Compound, Space group, System, Functional, "Calculated direct gap Eg,dir [eV]"
K2PtC2, P-3m1, "(11-20) surface, 5.1 Å film", HSE06@PBE, 1.801